dissociation of MoO(acac)* into Mo(acac)* and O* on Mo(321), acac: acetylacetonate / r2SCAN+rVV10//rev-vdW-DF2 (remark: the same calculation in rev-vdW-DF2 missed its lab check) / activation barrier relative to the adsorbed reactant 0.97 eV
Zn4SeS3 in P-43m, interstitial Si, an ordered alloy / HSE06 (remark: a lower state may be missing; a charge may not be stable; the guest may have taken a host atom's site; this method missed its lab check) / lowest stable defect charge state -2 e
gas-phase abstraction from RuF5 by GeH3 to form RuF4 and GeH3F / PBE0-D3(BJ)//ωB97X-D3(BJ) (remark: the same calculation in ωB97M-V missed its lab check on transition metals' reaction enthalpies) / H(products) − H(reactants) at 298 K -269.6 kJ/mol
GaSb-I, hydrogen interstitial, charge state +1 / PBEsol (remark: its small supercell probably lowers the symmetry; the host's gap nearly or wholly closes in this functional; rough, as an atom is too loosely held to be harmonic) / H–Sb stretching force constant for the nearest Sb atom 7.7 eV/Å² / H–Ga stretching force constant for the nearest Ga atom 1.9 eV/Å² / H–Sb stretching force constant for the 2nd to 4th nearest Sb atoms 0.3 eV/Å² / H–Ga stretching force constant for the 2nd to 4th nearest Ga atoms 0.2 eV/Å²
the reactant complex of the gas-phase ligand exchange MoF5 + BCl3 → MoClF4 + BCl2F, doublet / PW6B95-D3(BJ)//ωB97X-D3(BJ) (remark: not checked against measurements) / enthalpy change from the free reactants at 298 K -16.9 kJ/mol
aqueous conversion of [Al(C8H4O4)(H2O)4]⁺ (octahedral, singlet, ligand bound by 2 carboxyl O) to [Al(C8H5O4)(OH)(H2O)4]⁺ (octahedral, singlet, ligand bound by 1 carboxyl O, protonated at carboxyl O), balanced by liquid water; ligand, in any protonation state: phthalate / LC-ωPBE-D3(BJ)/SMD//B3LYP-D4 with no outer waters (remark: not checked against measurements) / standard Gibbs energy change (ΔG°, 25 °C) 20.1 kJ/mol
bare Si(100), with buckled dimers (p(2×2)), N atom (bonded to 2 C and Hf, and to Si of the surface; one of 2 alike) of intact adsorbed Hf(NEtMe)4, coverage 0.42 per nm² / r2SCAN ΔSCF on r2SCAN+rVV10 geometries (remark: not checked against measurements) / ΔBE(N 1s) relative to N bonded to 2 C and 1 Hf in Hf(NEtMe)4(g) 1.46 eV / initial-state N 1s binding energy shift with respect to N bound to 2 C and Hf in gaseous TEMAH 3.04 eV / screening contribution to the N 1s binding energy shift with respect to N bound to 2 C and Hf in gaseous TEMAH -1.58 eV
theta-Al2O3 in C2/m, Ga on Al's site next to interstitial H, charge 0, spin 1/2, on the Al site with 4 O at a mean 1.77 Å, about C1 symmetry / DD-PBE0 on HSE06 geometries (remark: this charge is never the stable one) / total net spin on aluminum atoms 0.04 electrons / total net spin on gallium atoms 0.03 electrons / total net spin on hydrogen atoms 0.52 electrons / total net spin on oxygen atoms 0.41 electrons
TaN/o-Hf0.5Zr0.5O2/TaN stack in short circuit ((001)-oriented Pca2_1 film, Ta-terminated (111) electrodes), 8 cation planes thick, ordered alloy, rock-salt TaN strained to fit the film, abrupt single-domain model, polarization counted from cubic fluorite, with 1/2 N added for each outermost cation at its top interface, polarized toward the top interface, at the interface that the polarization points away from / r2SCAN+rVV10 (remark: not checked against measurements; an electrode reconstructed; the film became distorted at an interface) / O(film)–Ta(electrode) contacts per unit interface area 22.7 per nm² / minimum O(film)–Ta(electrode) interatomic distance d_min 2.11 Å / average O(film)–Ta(electrode) contact distance 2.19 Å / Hf(film)–Ta(electrode) contacts per unit interface area 12.6 per nm² / minimum Hf(film)–Ta(electrode) interatomic distance d_min 2.92 Å / average Hf(film)–Ta(electrode) contact distance 3.45 Å
amorphous HfO2 between Ti3AlC(001) electrodes, added N atom (bonded to 3 Ti at 2.01 to 2.34 Å, 2 Al at 2.07 to 2.09 Å and 1 Hf at 2.34 Å; 0.3 Å outside the electrode's outer plane) at interstitial N (0.3 Å outside the electrode's outer plane) in a stack / r2SCAN ΔSCF (remark: atoms' shifts narrowly missed their lab check; one small model of the interface; the stack's own moments are left out; the oxide's binding energies are probably too high) / N 1s XPS peak position in binding energy (E_F = 0, calibrated to one measured peak) 397.17 eV
free-standing α-PbO2-type (Pbcn) GeO2(110) slab with 4 cation layers, orientation given for a 4.3 × 5.3 × 4.8 Å bulk cell, each surface carrying 2 adsorbed HF per 33 Å² / r2SCAN+rVV10 (remark: not checked against measurements) / ECN of cation layer 1 from each surface, averaged over the two sides 5.9 / ECN of cation layer 2 from each surface, averaged over the two sides 6.0
a-InGaZnO (In:Ga:Zn = 1:3:6), O atom (bonded to 1 Ga and 2 Zn; 2.85 Å from the defect) (the lower in coupling of 2 such) at interstitial H (charge -1; as H on metal; nearest metals Zn at 1.6 Å, Zn at 1.9 Å, Zn at 2.7 Å, Ga at 2.9 Å and Zn at 3.3 Å) / LAK on r2SCAN geometries (remark: such values missed their lab check; a learned potential made the glass; usually not the lowest form at this charge; includes a lasting rearrangement of the glass; the sign means little, as η is near 1) / ¹⁷O NMR quadrupolar coupling parameter C_Q -3.96 MHz
adsorbate-free anatase TiO2(101), ordered monolayer of the alcohol C10H5F17O (R-OH → RO* + H*, R = 1H,1H,2H,2H-perfluorodecyl, H* on a surface anion), coverage 2.58 molecules nm⁻², 1 per surface cell / BEEF-vdW on rev-vdW-DF2 geometries (remark: not checked against measurements; protons moved, so the layer isn't quite the equation's product) / monolayer formation energy per molecule from the uncoated substrate and the vapor (negative values favorable) -1.57 eV
a-In-Zn-O (cation ratio In:Zn = 2:1), O atom (bonded to 3 In and 1 Zn; 3.97 Å from the defect) at interstitial H (charge -1; as a hydroxyl; nearest metals In at 2.4 Å, In at 2.5 Å, Zn at 2.6 Å, In at 2.7 Å and In at 2.8 Å) / LAK on r2SCAN geometries (remark: such values missed their lab check; a learned potential made the glass; it may ionize in a larger cell; metals trap two of the electrons, and in HSE06 such forms are almost never as stable as charge +1; includes a lasting rearrangement of the glass; the sign means little, as η is near 1) / ¹⁷O NMR quadrupolar coupling parameter C_Q 2.46 MHz
a-InGaZnO (In:Ga:Zn = 2:3:1), O atom (bonded to 2 Ga at 1.77 to 1.82 Å), sample 7, generated by quenching, no defect introduced / r2SCAN with semicore states (remark: such values missed their lab check; a learned potential made the glass) / ¹⁷O NMR quadrupolar coupling parameter C_Q 5.37 MHz
amorphous In-Zn oxide (In:Zn = 1:1), O atom (bonded to 2 In and 2 Zn; 3.29 Å from the defect) at interstitial H (charge -1; as H on metal; nearest metals Zn at 1.6 Å, Zn at 1.7 Å, In at 3.3 Å, Zn at 3.5 Å and In at 3.6 Å) / LAK on r2SCAN geometries (remark: such values missed their lab check; a learned potential made the glass; usually not the lowest form at this charge) / ¹⁷O NMR quadrupolar coupling parameter C_Q 2.72 MHz